First-principles data

## BaLaAuTe2S (Cmcm)
HSE06 results
calculated band gap: 1.4 eV

## Pu5S6 (C2/m)
r²SCAN results
calculated band gap: 0.0 eV

## C6H10N8O12Sr (C2/c)
HSE06 results
calculated band gap: 3.0 eV

## RaAlBO3F2 (P-62c)
HSE06 results
calculated band gap: 7.7 eV

## AcI2Br (Cmcm)
r2SCAN+rVV10 results
calculated band gap: 3.1 eV

## beta-Ca3N2
HSE06 results
calculated band gap: 1.7 eV
experimental value: Ca3N2 (α, anti-bixbyite, Ia-3): band gap = 1.55 eV

## NaCaMn2H2P3O12 (C2/c)
r2SCAN+U results
calculated band gap: 4.3 eV

## UFeAl (Amm2)
r²SCAN results
calculated band gap: 0.0 eV